1. RbCd2Zn2As3 (P-4m2), constrained to the RbMg2Zn2As3 lattice: HSE06 calculated smallest direct gap 1.096 eV
2. HfAl2F8 (C2/m), (010) plane strained biaxially by -2%: evGW@r²SCAN calculated smallest direct gap 7.676 eV